Calculated properties

We ran SCAN+rVV10 on the (0 0 1) monoclinic CuZrF6 surface (C2/m, monoclinic) (12.4 Å thick film) (remark: doubtful: it includes the strain energy of another functional's geometry) and found that its E_surf is 0.29 J m-2.
We ran HSEsol on the point defect v_{Pd}^{0} (11-fold site) in hexagonal SrPd6Si4 (P-6m2, hexagonal) (33-atom supercell) and found that its density of states within about 0.4 eV of the Fermi energy is 0.305 states/eV per atom.
When orthorhombic ordered CrTeBr0.5I0.5 (Pmm2, orthorhombic) is calculated with LDA (remark: doubtful: it includes the strain energy of another functional's geometry), the ΔH_f is -0.32 eV per atom.
When the point defect Al_{P}^{0} (site 1 of 2) in hexagonal Al3NP2 (P63mc, hexagonal) (48-atom simulation cell, with respect to the elemental phases) is calculated with PET-OMAD-S (machine-learned potential), the formation energy E_f is 3.66 eV.